At the r²SCAN level, CuGaZrS3 (space group Cmcm) shows an electron effective mass m* of 0.79 m_0. At the r²SCAN+U level, Mg2FeWO6 (space group P1) shows an electron effective mass m* of 3.60 m_0. At the r²SCAN level, K2Hg3F8 (space group C2/m) shows an electron effective mass m* of 0.71 m_0. At the r²SCAN level, Li2BeCl4 (space group I-42m) shows an electron effective mass m* of 0.51 m_0. At the r²SCAN level, Ba3W2O9 (space group R-3m) shows an electron effective mass m* of 1.20 m_0. At the r²SCAN+rVV10 level, (H3O)SO3Cl (space group Pnma) shows an electron effective mass m* of 1.70 m_0. At the r²SCAN level, AcCoN3 (space group C2/m) shows an electron effective mass m* of 1.70 m_0. According to r²SCAN, Ba3ScNp2O9 (space group Cm) has an electron effective mass m* of 17.00 m_0. According to r²SCAN, AgV3O8 (space group C2/m) has an electron effective mass m* of 1.40 m_0. At the HSE06 + SOC level, Ba2PdS3 (space group Immm) shows an electron effective mass m* of 0.23 m_0. According to r²SCAN+rVV10, CsNdS2 (space group R-3m) has an electron effective mass m* of 0.51 m_0. According to r²SCAN, ordered LiBr0.5Cl0.5 (space group P-4m2) has an electron effective mass m* of 0.49 m_0. According to r²SCAN, ordered Na0.5Li0.5LaS2 (space group Imma) has an electron effective mass m* of 0.64 m_0. According to r²SCAN, calcium oxyapatite (Ca10O(PO4)6) has an electron effective mass m* of 1.10 m_0. According to r²SCAN+U, Ba2NdMoO6 (space group P-1) has an electron effective mass m* of 0.95 m_0. At the r²SCAN level, BaSr2Si3O9 (space group P-1) shows an electron effective mass m* of 0.46 m_0. According to r²SCAN+U, Ca3Cr2Si4O14 (space group C2/c) has an electron effective mass m* of 14.00 m_0. At the r²SCAN+rVV10 level, NH4Cl·NH3 (space group Pca21) shows an electron effective mass m* of 0.54 m_0. According to r²SCAN+rVV10, C12H8O3S (space group P-1) has an electron effective mass m* of 2.70 m_0. According to r²SCAN, CsHgPd2F8 (space group P-1) has an electron effective mass m* of 46.00 m_0. According to r²SCAN+rVV10, Ba3GeN (space group C2/m) has an electron effective mass m* of 0.60 m_0. At the r²SCAN+U level, Co2As2O5 (space group P-1) shows an electron effective mass m* of 28.00 m_0. According to r²SCAN, VO2F (space group Cc) has an electron effective mass m* of 3.00 m_0. At the r²SCAN level, NaMgIrH4 (space group P21/m) shows an electron effective mass m* of 0.59 m_0. According to r²SCAN+rVV10, NpS2Cl2 (space group C2/m) has an electron effective mass m* of 10.00 m_0. At the r²SCAN+rVV10 level, BaSr2I6 (space group C2/m) shows an electron effective mass m* of 0.69 m_0. At the r²SCAN+rVV10 level, Ba2PtSe (space group R-3m) shows an electron effective mass m* of 0.37 m_0. At the r²SCAN level, CsRbK2V2O7 (space group C2/m) shows an electron effective mass m* of 4.10 m_0. At the r²SCAN+rVV10 level, Cs2OsS4 (space group P21/m) shows an electron effective mass m* of 5.40 m_0. At the r²SCAN+rVV10 level, ReHCl6 (space group P-1) shows an electron effective mass m* of 2.30 m_0. According to r²SCAN+rVV10, Cu2C3N3H5I2 (space group P-1) has an electron effective mass m* of 13.00 m_0. According to r²SCAN+U, TlFeMo2O8 (space group P-3m1) has an electron effective mass m* of 3.20 m_0.